formula; symmetry; system; functional; cell volume per atom [Å³ per atom]
ordered Nb₀.₂₅Ta₀.₇₅P; Pm; +2.4% uniaxial deformation along [100]; PBEsol; 15.9